{"compound": "low-cristobalite SiO2(101) (single-silanol coverage: 4.9 nm⁻²)", "system": "band of the bend of CH bonded to two C and Hf (mixed with the C-C stretch of CH bonded to two C and Hf; the 3rd highest in wavenumber of 5 such; 2 modes per cell) at the reacting site before the step O-Hf(C5H5)(NMe2)2* → O-HfH(C5H5)(NMe2)* + MeN=CH2 (earlier: HfCp(NMe2)3 binds at O-H and loses NMe2 as HNMe2), 1.6 nm² surface cell", "method": "DFT-PBEsol", "remark": "not checked against measurements", "IIR per cell (E ⊥ surface) [km/mol]": 8.8}
{"compound": "one Sb atom on a free-standing 1H-MoS2 monolayer with a top-bottom S vacancy pair at the closest possible separation", "system": "adsorption configuration, supercell of 79 atoms excluding the adatom", "method": "r²SCAN+rVV10", "E_HOMO vs. vacuum level on the side with the atom [eV]": -5.88, "lowest unoccupied molecular orbital (LUMO) energy with respect to the vacuum on the atom's side of the sheet [eV]": -5.52}
{"compound": "zinc-blende GaAs", "system": "phosphorus dopant on an arsenic site (PAs), uncharged defects, concentration 1×10^20 cm^-3", "method": "HSE06 (partly with r²SCAN force constants) + T-matrix and Boltzmann transport", "remark": "the same calculation in r2SCAN missed its lab check", "mean phonon-defect scattering rate τ⁻¹ at a frequency of 0.5 THz [ns⁻¹]": 0.0044, "mean phonon-defect scattering rate τ⁻¹ at a frequency of 1 THz [ns⁻¹]": 0.077, "mean phonon-defect scattering rate τ⁻¹ at a frequency of 1.5 THz [ns⁻¹]": 0.50, "mean phonon-defect scattering rate τ⁻¹ at a frequency of 2 THz [ns⁻¹]": 3.3, "mean phonon-defect scattering rate τ⁻¹ at a frequency of 3 THz [ns⁻¹]": 21, "mean phonon-defect scattering rate τ⁻¹ at a frequency of 4 THz [ns⁻¹]": 4.0}
{"compound": "reaction Ir(MeCp)(chd)* → Ir(chd)* + (MeCp)* on Ir(111) precovered with 1.2 (MeCp) per nm²", "system": "1.61 nm² cell, chd: 1,3-cyclohexadiene", "method": "harmonic transition-state theory on rev-vdW-DF2", "remark": "this method missed its lab check on clean surfaces' barriers; the path may rise further; only an estimate, as no saddle converged; may be too fast, as any rise to the separated fragments isn't counted", "log10 of the forward rate constant in s⁻¹ at 200 °C": 2.2, "log10 of the forward rate constant in s⁻¹ at 300 °C": 3.7, "log10 of the forward rate constant in s⁻¹ at 400 °C": 4.8}
{"compound": "clean tungsten (110) surface", "system": "reaction Hf(NMe2)4 → C8H23HfN4* + H* (by C-H scission; Hf(NMe2)4 = tetrakis(dimethylamido)hafnium) at a full inhibitor layer of pyrrole (bound by pyrrole → C4H4N* + ½ H2; 4.7 per nm²), 1.48 nm² slab cell, gas phase at 10 Pa", "method": "transition-state theory on rev-vdW-DF2//r²SCAN+rVV10", "remark": "not checked against measurements; an unconfirmed saddle; with estimated vibrations", "log10 of the rate constant from the adsorbed state in s⁻¹ at 250 °C": -9.1}
{"compound": "amorphous-phase InGaZnO4", "system": "O atom (neighbours In at 2.08 Å (which has 5 O), In at 2.08 Å (5 O), In at 2.18 Å (5 O); 2.66 Å from the defect) at an O vacancy (charge +1; the missing O was bonded to 2 In and 2 Zn; nearest metals Zn at 1.9 Å, In at 2.1 Å, In at 2.4 Å, Ga at 3.0 Å and Zn at 3.4 Å)", "method": "DFT (r2SCAN)", "remark": "a learned potential made the glass; it may ionize in a larger cell; this form is never the stable one in HSE06", "s contribution to the local spin moment in the PAW sphere [electrons]": 0.005, "p-orbital spin population in the atom's PAW sphere [electrons]": 0.038}
{"compound": "gaseous AlH(OiPr)", "system": "name: hydrido(isopropoxo)aluminium", "method": "CCSD(T)//ωB97X-D3(BJ)", "remark": "not checked against measurements", "IP_vert [eV]": 7.58, "adiabatic ionization potential [eV]": 6.66, "EA_v [eV]": 0.87, "adiabatic electron affinity Eea [eV]": 1.24, "vertical detachment energy of the anion [eV]": 1.57}
{"compound": "Cl-passivated Si(001)-(2×1) with rebonded SB step edges", "system": "reaction H(g) + Cl* → HCl(g) (abstraction by a radical) at a surface Si atom that is rebonded to a step, 4.73 nm² supercell", "method": "rev-vdW-DF2//r²SCAN+rVV10", "remark": "not checked against measurements", "adsorption energy prior to reaction, negative for binding [eV]": -0.06, "overall reaction energy, from separated reactants to separated products [eV]": -0.49, "E_rxn with the gaseous product still adsorbed, relative to the separated reactants [eV]": -0.63, "E_des (product) [eV]": 0.14}
{"compound": "amorphous In-Ga oxide (In:Ga = 1:2)", "system": "In atom (bonded to 5 O at 2.06 to 2.31 Å), defect-free, quenched sample 2", "method": "LAK on r²SCAN geometries", "remark": "such values missed their lab check, which had only other elements; a learned potential made the glass", "nuclear quadrupole interaction constant C_Q(¹¹⁵In) [MHz]": 305}
{"compound": "bare Mo(110) versus 4H-SiC(0001), with one OH on each top Si atom", "system": "initial uptake of Mo(CO)6 with no inhibitor, under 10 Pa of precursor", "method": "transition-state theory on rev-vdW-DF2//r²SCAN+rVV10 (no better than guessing on published processes)", "remark": "this method missed its lab check on sticking probabilities; first steps on ideal surfaces, not a film's selectivity; this approach missed its lab check on selectivity; uptake on Mo(110) may be too high", "lg of the uptake rate on Mo(110) relative to that on hydroxylated SiC, at 150 °C": 18.9, "lg of the uptake rate on Mo(110) relative to that on hydroxylated SiC, at 250 °C": 15.9, "lg of the uptake rate on Mo(110) relative to that on hydroxylated SiC, at 350 °C": 13.9}
{"compound": "gaseous ZnI2", "system": "name: zinc diiodide", "method": "CCSD(T)//ωB97X-D3(BJ)", "remark": "not checked against measurements", "adiabatic ionization potential [eV]": 9.65, "adiabatic electron affinity Eea [eV]": 1.27}
{"compound": "gaseous MoCp(CO)3⁺", "system": "singlet, cation of: tricarbonyl(cyclopentadienyl)molybdenum", "method": "ωB97X-D3(BJ)", "zero-point energy [eV]": 3.022}
{"compound": "tetragonal (P42/nmc) ZrO2 with La on 6.25% of the cation sites, compensating vacancies on 1.56% of the O sites and uncompensated vacancies on 3.12% of the O sites", "system": "stress-free, one quasi-random Zr30La2O61 cell", "method": "hybrid DFT (HSE06)", "remark": "not checked against measurements", "theoretical VBM–CBM gap (counting any defect levels) [eV]": 1.8}
{"compound": "addition reaction WOCl4 + SiH4 → WH(SiH3O)Cl4 in the gas phase", "method": "transition-state theory with Eckart tunneling on r²SCAN-D4//ωB97X-D3(BJ)", "remark": "not checked against measurements; may be far slower at low pressure", "log10 of the bimolecular rate constant in cm³/(molecule·s) at 100 °C (high-pressure limit)": -26.5, "log10 of the bimolecular rate constant in cm³/(molecule·s) at 200 °C (high-pressure limit)": -23.7, "log10 of the bimolecular rate constant in cm³/(molecule·s) at 300 °C (high-pressure limit)": -21.8, "log10 of the bimolecular rate constant in cm³/(molecule·s) at 400 °C (high-pressure limit)": -20.5}
{"compound": "hydrogenated amorphous silicon carbide (SiC:H) with 42% H (modelled as Si40C44H60)", "system": "one Kr atom, at one cell's bottleneck, in a ring of 9 Si and 9 C atoms, centred 1.42 Å from the nearest atom of the undisturbed glass, closest contact Kr to H 2.16 Å", "method": "PBE0-D3(BJ) on r²SCAN+rVV10 geometries", "remark": "not checked against measurements; the glass is a bond-switching model", "permeation energy barrier ΔE_perm (top of the easiest pathway through the glass, with the free gas as zero) [eV]": 2.60, "migration energy Em (deepest site to the peak of the lowest-barrier path across the glass) [eV]": 2.97}
{"compound": "unpassivated, adsorbate-free p(2x2) Si0.5Ge0.5(100) with buckled surface dimers", "system": "reaction PH2(tBu) → PH(tBu)* + H* (PH2(tBu) = (tert-butyl)phosphine), surface cell area 1.22 nm²", "method": "r²SCAN+rVV10", "remark": "not checked against measurements; one random arrangement of the alloy", "reaction energy from the separated reactants to the adsorbed products [eV]": -2.02}